Calculations on Mo$_2$W$_3$Nb$_2$ in No. 160 with r2SCAN yield a density of states N(E) averaged over approximately E$_F$ ± 0.4 eV of 0.434 states/eV per atom.
With PBEsol, we obtain for the TaGeSi (0001) surface in No. 153 (8.9 Å thick) an E$_{surf}$ of 2.28 J m⁻².
Calculations on the Zn$_2$CdSe$_3$ (10-10) surface in No. 186 (7.1 Å thick) with PBEsol yield a mean nearest-neighbor separation of 2.426 Å, a vertical distance between the film's topmost and bottommost nuclei of 5.486 Å and a minimum nearest-neighbour distance of 2.331 Å.
Calculations on the AlIn$_2$PAs$_2$ (0 1 0) surface in No. 8 (6.2 Å thick) with RPBE yield a CBM depth below vacuum of 4.49 eV.
Calculations on an atomically thin sheet of ScSbSe$_2$Te in No. 160 (1 monolayer) with LDA yield a cleaving energy of 0.46 J m⁻².
With rev-vdW-DF2, we obtain for the NbTaAsP (0 1 0) surface in No. 44 (3.4 Å thick) a CBM depth below vacuum of 4.96 eV.
In the lab, the (110) surface of GaSb (F-43m) shows an ionisation energy of 4.76 eV (single crystal, (110) face, photoelectric threshold). Calculations on the (110) surface of zinc-blende GaSb in F-43m (13.2 Å film) with revPBE yield a valence band maximum below the vacuum level of 4.27 eV.
With WC, we obtain for NbVTa$_2$O$_{10}$ in No. 38 an electron effective mass of 1.13 m₀.
With PBE, we obtain for the SnSi$_2$O$_6$ (0 0 1) surface in No. 15 (5.1 Å thick) a valence band maximum below the vacuum level of 6.88 eV.
With PBEsol, we obtain for the ordered Ge$_{2.5}$Si$_{0.5}$C (11-20) surface in No. 156 (9.0 Å thick) a mean nearest-neighbor separation of 2.127 Å, a vertical distance between the film's topmost and bottommost nuclei of 8.773 Å and a minimum nearest-neighbour distance of 1.876 Å.
With HSE06@PBE, we obtain for the (110) surface of Lu2Si2O7 in C2/m (5.3 Å film) a valence band maximum below the vacuum level of 7.79 eV.
Calculations on the (001) surface of AgReO4 in I41/a (8.5 Å film) with HSE06@PBE yield a valence band maximum below the vacuum level of 8.47 eV.
With GLLB-SC, we obtain for Hf$_2$GeSi$_3$N$_8$ in No. 6 (remark: doubtful) a hole effective mass m$_h$* harmonically averaged over directions of 2.846 m₀.
With PBE, we obtain for Te substituting for As (next to 4 Ga) in Ga2AlPAs2 in P3m1 (1 in 8) (remark: doubtful) a substitution energy of 0.92 eV.
Calculations on the ordered Si$_{0.5}$Sn$_{0.5}$ (1 0 0) surface in No. 25 (14.9-Å-thick slab passivated with hydrogen) with HSE06 yield a CBM depth below vacuum of 3.50 eV.
Calculations on the (010) surface of SiGe in Imm2 (5.9 Å film, hydrogen-capped) with HSE06@PBE yield a calculated smallest valence-to-conduction band gap at the same k-point of 2.101 eV.